Computed values

compound; symmetry; system; method; remark; result
GaAl2As3; Pm; neutral Al-on-As antisite (site 6 of 6), 24-atom cell; LAK; doubtful; "total magnetization of the cell 0.126 Bohr magnetons; largest local magnetic moment (spin contribution) 0.012 Bohr magnetons"
copper cadmium aluminum selenide (CuCd2AlSe4); I-4; -; HSE06 hybrid DFT; -; harmonic average of the effective mass of holes over crystal directions 0.374 m_0
intermetallic Sc2FeAu; P4/mmm; Fe_Au^0, supercell size: 32 atoms; GGA-PBEsol; -; "electronic density of states near the Fermi level (within about 0.4 eV) 0.715 states/eV per atom; spin polarization around the Fermi energy -10.88 %; total magnetization of the cell 0.843 Bohr magnetons; largest local magnetic moment (spin contribution) 1.151 Bohr magnetons"
rubidium potassium gold antimonide (Rb3KAu2Sb2); Pm; Cs_Rb (site 1 of 3), site fraction 1/12; HSE06 hybrid DFT; -; "calculated largest energy gap near the Fermi level 1.548 eV; calculated highest occupied to lowest unoccupied eigenvalue gap 1.548 eV"
zirconium nickel silicide (ZrNi2Si2); I4/mmm; Zn_Ni, site fraction 1/10; mBEEF; doubtful: it includes the strain energy of another functional's geometry; substitution energy E_sub 1.3 eV
magnesium metastannate; R3c; -; HSEsol; -; calculated minimum vertical band gap 4.236 eV
Sr2Cu2HfSe5; C2/m; -; r2SCAN meta-GGA; doubtful: the gap is so narrow that the bands may be inverted; CBM effective mass 0.38 m_0
Ge3Si7C2; Cm; neutral Si vacancy (site 4 of 7), 36-atom cell; GFN1-xTB (tight binding); -; electronic density of states near the Fermi level (within about 0.4 eV) 0.238 states/eV per atom